Simulation summary

Formula & Case & Method & Remark & Barrier to migrate 10 Å from its lowest site [eV] \\
\hline
an extra Zn atom in amorphous sp²-bonded BN & charge 0, mean over cells & r2SCAN & not checked against measurements; the glass is a bond-switching model; charge or spin leaves the guest in some cells; an electronic state is unsure; may be too low, as a lower state was found & 3.15 \\
copper interstitial in amorphous TeO2 & q = 0 e, averaged over the simulation cells & r²SCAN+rVV10 on r²SCAN geometries & not checked against measurements; a learned potential made the glass; charge or spin leaves the guest in some cells & 1.29 \\
copper interstitial in amorphous Ge2As3Se5 & q = 0 e, averaged over the simulation cells & r²SCAN+rVV10 on r²SCAN geometries & not checked against measurements; a learned potential made the glass; charge or spin leaves the guest in some cells; the guest binds to a flaw of the glass in some cells & 0.88 \\
single Li impurity atom in glassy SiOₓ with x = 1.5 & q = +1 e, averaged over the simulation cells & DD-PBE0 on r²SCAN geometries & not checked against measurements; the glass is a bond-switching model & 0.69 \\
copper interstitial in amorphous SrTiO3 & q = +2 e, averaged over the simulation cells & r2SCAN & not checked against measurements; a learned potential made the glass & 2.11 \\
copper interstitial in amorphous Al3O3N & q = +1 e, averaged over the simulation cells & r2SCAN & not checked against measurements; a learned potential made the glass & 2.51 \\
copper interstitial in amorphous HfSiO4 & q = +1 e, averaged over the simulation cells & PBEsol on r²SCAN geometries & not checked against measurements; a learned potential made the glass & 1.04 \\
bismuth interstitial in amorphous Al2O3 & q = +1 e, averaged over the simulation cells & DD-PBE0 on r²SCAN geometries & not checked against measurements; a learned potential made the glass; a lower path may be missing & 4.59 \\